Computed values

the gas-phase dissociation SiOCl(OH)⁻ → SiCl(OH)⁻ + O by ωB97M-V//ωB97X-D3(BJ) (remark: not checked against measurements) => dissociation energy at 0 K 6.25 eV
gaseous Ir(iPr-amd), name: (N,N'-diisopropylacetamidinato)iridium by ωB97M-V//ωB97X-D3(BJ) (remark: a ground state's spin is unsure) => ΔE for anion relaxation from the neutral geometry to a rearranged structure -0.33 eV